Simulation summary

At the HSE06 hybrid DFT level, TaOBr₂ [#59] shows a theoretical direct gap E_g^dir of 1.96 eV.

At the HSE06 hybrid DFT level, potassium cyanate (KOCN) [#38] shows a theoretical direct gap E_g^dir of 5.82 eV.

At the HSE06 hybrid DFT level, YAu₂ScO₄ [#10] shows a theoretical direct gap E_g^dir of 3.01 eV.

At the HSE06 hybrid DFT level, BeSn₄O₂(BO₃)₂ [#81] shows a theoretical direct gap E_g^dir of 2.15 eV.

At the HSE06 hybrid DFT level, beryllium diphosphide (BeP₂) [#141] shows a theoretical direct gap E_g^dir of 0.40 eV, a ρ_calc of 2.53 g cm⁻³ and a decomposition energy (negative if stable) of 63 meV per atom. When BeP2 (phase not stated) is measured, the density is 2.49 g/cm³.

At the HSE06 hybrid DFT level, Na₃MoO₃N [#8] shows a theoretical direct gap E_g^dir of 4.98 eV.

According to r2SCAN meta-GGA, Na₂AuSb [#63] has a theoretical direct gap E_g^dir of 0.59 eV.

At the HSE06 hybrid DFT level, cubic zinc(II) cyanide [#215] shows a theoretical direct gap E_g^dir of 7.86 eV.

At the HSE06 hybrid DFT level, Tl2PdS2 [Pbam] shows a theoretical direct gap E_g^dir of 1.20 eV and a theoretical E_g (with SOC) of 0.46 eV.

According to r²SCAN+rVV10, K₂SnGeH₆ [#26] has a theoretical direct gap E_g^dir of 2.44 eV.

At the r²SCAN+rVV10 level, strontium hydride iodide (SrHI) [#187] shows a theoretical direct gap E_g^dir of 4.28 eV.

At the HSE06 hybrid DFT level, SrLu₂O(BO₃)₂ [#62] shows a theoretical direct gap E_g^dir of 5.35 eV.

According to HSE06 hybrid DFT, Cs₂K₂TiO₄ [#121] has a theoretical direct gap E_g^dir of 4.27 eV.

At the HSE06 hybrid DFT level, KNa5H4F2 [C2/m] shows a theoretical direct gap E_g^dir of 5.06 eV.

At the HSE06 hybrid DFT level, ThHf(CN₂)N₂ [#156] shows a theoretical direct gap E_g^dir of 3.23 eV.

According to HSE06 hybrid DFT, NaNbSi₂O₇·3H₂O [#1] has a theoretical direct gap E_g^dir of 5.42 eV.

At the PBE0 level, Rb₂BeSiO₄ [#216] shows a theoretical direct gap E_g^dir of 7.19 eV and a ρ_calc of 4.19 g cm⁻³.

At the r²SCAN+U level, lithium iron(III) oxide (LiFeO₂) [#227] shows a theoretical direct gap E_g^dir of 2.13 eV.

At the HSE06 hybrid DFT level, Ra₂LuPaO₆ [#225] shows a theoretical direct gap E_g^dir of 5.43 eV.

According to HSE06 hybrid DFT, SnBrF [#39] has a theoretical direct gap E_g^dir of 3.47 eV.

At the HSE06 hybrid DFT level, MgMn₂Bi₂ [#164] shows a theoretical direct gap E_g^dir of 0.68 eV.

At the HSE06 hybrid DFT level, FrLaO2 [P3121] shows a theoretical direct gap E_g^dir of 3.28 eV, a ρ_calc of 5.91 g cm⁻³ and a decomposition energy (negative if stable) of 67 meV per atom.

According to HSE06 hybrid DFT, LuOCl [R-3m] has a theoretical direct gap E_g^dir of 6.37 eV.

At the HSE06 hybrid DFT level, NaSrSCl [#123] shows a theoretical direct gap E_g^dir of 4.04 eV.